DFT results

Task: estimate the r2SCAN+rVV10 result for an unsupported MgO(100) film (NaCl structure, Fm-3m, 8 cation layers) (nothing adsorbed on either face) (remark: not checked against measurements).
Answer: surface stress component parallel to the 2.96 Å lattice vector (positive = tensile) 3.45 N/m, surface stress τ transverse to the 2.96 Å unit-cell edge (τ > 0 tensile) 3.45 N/m and magnitude of the shear component of the surface stress along the 2.96 Å axis 0.00 N/m